Computed values

A neutral Li interstitial in CuPt-ordered In2PAs (space group R3m) (28-atom cell, from the pure elements) was studied in SevenNet-0 (machine-learned potential), where its formation energy equals -0.8 eV.

Neutral hydrogen in an interstitial position in VPt3 (space group Pm-3m) (32-site supercell, μ_Pt at the Pt-rich limit) was studied in r2SCAN meta-GGA (remark: doubtful: it includes the strain energy of another functional's geometry), where its formation energy equals 0.6 eV.

Within DFT (PBE), a neutral antimony-site vacancy in InAlPSb (space group Pmm2) (32 atoms per supercell, pure elements as reference) (remark: doubtful) is found to have a formation energy of 1.9 eV.

Within DFT (PBEsol), a neutral antimony-site vacancy (site 4 of 6) in InAl2Sb3 (space group P3m1) (36 atoms per supercell, pure elements as reference) (remark: doubtful) is found to have a formation energy of 1.9 eV.

A neutral aluminum-site vacancy (next to 3 N) in GaAlNP (space group P3m1) (36 atoms per supercell, pure elements as reference) was studied in DFT (PBE), where its formation energy equals 3.2 eV.

A neutral O vacancy (3-fold site) in zabuyelite (Li2CO3) (space group C2/c) (36-atom cell, from the pure elements) was studied in DFT (PBE), where its formation energy equals 4.9 eV.

A neutral Si vacancy in Sn7Si (space group P-43m) (32-atom cell, Sn-rich) was studied in SevenNet-0+D3(BJ) (machine-learned potential), where its formation energy equals 0.5 eV.

Neutral arsenic on the gallium site in CuPt-type InGaAs2 (28 atoms per supercell, pure elements as reference) was studied in DFT (PBEsol), where its formation energy equals 1.7 eV.

Within PBEsol+D3(BJ), a neutral germanium-site vacancy in Mg4SiGe (space group P4/mmm) (24 atoms per supercell, pure elements as reference) (remark: doubtful: it includes the strain energy of another functional's geometry) is found to have a formation energy of 2.6 eV.

Within PET-OMat-S (machine-learned potential), neutral sulfur on the platinum site in SnPtS3Se (space group Ima2) (24 atoms per supercell, pure elements as reference) is found to have a formation energy of 2.9 eV.

Within PET-OMat-S (machine-learned potential), neutral germanium on the molybdenum site in WMoGeSi3 (space group P4mm) (24 atoms per supercell, pure elements as reference) is found to have a formation energy of 5.3 eV.

A neutral Pb vacancy (5-fold site) in Pb3ZrTi2O9 (space group Cm) (30-atom cell, from the pure elements) was studied in DFT (PBEsol), where its formation energy equals 4.8 eV.